First-principles data

α-cristobalite SiO2(101) with 4.9 single silanols per nm², C atom (in C7H11NZr; bonded to H, 2 C and Zr; one of 5 alike) of the adsorbed product of the step O-Zr(C5H5)(NMe2)2* + H → O-Zr(C5H5)(NMe2)* + HNMe2 (earlier: ZrCp(NMe2)3 binds at O-H and loses NMe2 as HNMe2), coverage 0.61 per nm² | PBEsol ΔSCF on r2SCAN+rVV10 geometries (remark: its lab check passed, but had no case like this; the product may have lower forms) | C 1s XPS binding energy referred to the vacuum level of the surface before adsorption and calibrated to a single measured peak: 289.71 eV